amorphous In-Ga-Zn-O (In:Ga:Zn = 2:3:1), O atom (neighbours Ga at 1.83 Å (which has 4 O), Ga at 1.94 Å (5 O), Zn at 2.25 Å (5 O), In at 2.38 Å (6 O); 2.39 Å from the defect) at an O vacancy (charge +2; the missing O was bonded to 2 Ga and 1 Zn; nearest metals Zn at 1.6 Å, Ga at 2.4 Å, Ga at 2.7 Å, Zn at 3.5 Å and Ga at 3.5 Å) / r2SCAN with half a core hole (remark: such values missed their lab check; a learned potential made the glass) / O K-edge NEXAFS onset shift referenced to the same atom without the defect 0.26 eV / change in oxygen K-edge X-ray absorption centroid energy from that of the same atom without the defect -0.38 eV
the aqueous cleavage of the Zr-O bond of Zr(OSiH3)2(OH)-OSiH3 (a cluster model of a silicate of Zr) by HF, 3 further explicit waters, etchant at 1 mol/L, a path on which the metal first binds the new group / ωB97M-V/SMD//B3LYP-D4 (remark: this method missed its lab check; includes the metal's uptake of water; the metal may hold too few waters; forms with a further bridge, which can be much lower, were left out) / G(reactant complex) − G(separated reactants) at 25 °C -47.1 kJ mol⁻¹ / ΔG‡(TS1) vs. separated reactants (Zr–F formation, 25 °C) -5.9 kJ mol⁻¹ / ΔG of the first intermediate (bond unbroken, new non-aqua ligand on the metal) vs. separated reactants at 25 °C -70.6 kJ mol⁻¹ / G_rel of the 2nd TS (2 H transfers, T = 25 °C, zero at isolated reactants) -35.1 kJ mol⁻¹ / ΔG(IM2) relative to isolated reactants (bond unbroken, new metal-bound group other than H₂O, T = 25 °C) -48.2 kJ mol⁻¹ / ΔG(separated reactants → Zr-O cleavage TS3) at 25 °C -14.1 kJ mol⁻¹
clean silicon (001) 2×1 surface under an equibiaxial in-plane strain of +1.5%, reaction Pb (adatom) + Si (top layer) → Pb (top layer) + Si (adatom) (an adatom's exchange into the top layer), 2.44 nm² supercell / r2SCAN+rVV10 (remark: a bare dimer is flat rather than buckled in some state; a structure isn't fully relaxed; its electronic state is in doubt; on this stretched face a flat dimer may be lower) / zero-point energy difference between transition state and initial state -0.04 eV
individual Al adatom on Cu(111) at +3% (tensile) in-plane biaxial strain / transition-state theory on PBEsol with r2SCAN+rVV10's prefactor (remark: not checked against measurements; only a scale, as the barrier is under 3 kT) / hopping rate per path in the easiest direction at 25 °C 5.3e+11 s⁻¹ / hopping rate per path in the easiest direction at 100 °C 7.3e+11 s⁻¹ / hopping rate per path in the easiest direction at 250 °C 1e+12 s⁻¹ / hopping rate per path in the easiest direction at 400 °C 1.3e+12 s⁻¹
AlSb:C (F-43m, [C] = 1.1×10²¹ cm⁻³, 6.25% of the Sb sublattice), periodic impurity array (q = 0), undoped r2SCAN+rVV10 latt. params., w/o SOC / LAK on r2SCAN geometries (remark: not checked against measurements) / energy shift of the top of the valence band on doping, with the cores of the host atoms lined up 0.107 eV / spectral weight retained by the valence band edge 91 % / C character of the VBM 1.8 % / ΔE_CBM (doped minus undoped, host cores aligned) 0.014 eV / spectral weight retained by the conduction band edge 87 % / projection of the CBM state onto C 4.6 %
tetragonal (P42/nmc) ZrO2:Sr with Sr at a cation-site fraction of 6.25% and compensating V_O at an O-site fraction of 3.12%, Zr30Sr2O62 SQS supercell, one configuration, matched to the polar phase's (111) plane at -2% biaxial strain, own lowest-energy orientation / r2SCAN (remark: not checked against measurements; the tetragonal cell has distorted in this method) / minimum pseudocubic lattice parameter 5.147 Å / bpc (apc ≤ bpc ≤ cpc) 5.177 Å / largest of the three pseudocubic cell lengths 5.271 Å
gas-phase abstraction Ni(N,N,N',N'-tetramethylethylenediamine)Cl2 + NH2 → Ni(CH3N(CH2)CH2CH2N(CH3)CH3)Cl2 + NH3, tmeda: tetramethylethylenediamine / ωB97X-D3(BJ) (remark: spin-contaminated) / ΔrS(298 K, 1 bar) -1.8 J/(mol K) / ZPE contribution to the enthalpy of reaction 7.0 kJ mol⁻¹
β-Si3N4(0001) with 6.0 F and 6.0 NH per nm², surface N atom (bonded to H and Si, and to O of the adsorbate; 1.2 Å below the adsorbate-free surface's top heavy atom) beside adsorbed atomic O, coverage 0.67 per nm² / HSE06 ΔSCF on r2SCAN+rVV10 geometries (remark: its lab check passed, but had no case like this; a bond of the surface opens) / EB(N 1s) (adsorbate-free surface E_vac = 0, calibrated to one experimental line) 405.07 eV / binding energy offset of the nitrogen 1s photoemission peak from the substrate's own peak 2.28 eV